Cs2Li2HfSe4 in C222 / PET-MAD-S 1.6 (machine-learned potential) / bulk modulus: 18 GPa
In2Al5Sb7 in R3m, at the lattice parameters of In2Ga5Sb7 / r²SCAN / lowest optical phonon at the zone centre (negative if imaginary): 25.97 cm⁻¹
TiRuNiAl in P4mm / r²SCAN (remark: without LO-TO splitting) / top optical phonon: 417 cm-1
Cd5Hg2S6Se in Imm2, +2% uniaxial strain along [100], other dimensions held / GGA-PBEsol / energy relative to the unstrained cell: 2.751 meV/atom / uniaxial stress, positive in tension: 1.725 GPa
Li3RhO4 in Cmmm / revPBE0 / theoretical band gap: 2.99 eV
Mn3Mg2STe4 in R3m / r²SCAN+rVV10 (remark: not the ground state) / hole mass (harmonic mean over directions): 0.358 m_e / largest spin moment on one atom: 4.612 μB
Pd6AgAu3In2 in Cm / r²SCAN / elastic Debye temperature: 245.4 K
trimanganese silicide in Pm-3m / GGA-PBEsol / density of states within about 0.2 eV of the Fermi level: 1.018 states/eV per atom / mean Fermi velocity: 1.989 10⁵ m/s / spin polarisation near the Fermi level: 64.52 % / shear modulus (Hill average): 78.15 GPa / Young's modulus (Hill average): 211.1 GPa / elastic constant C11: 268.7 GPa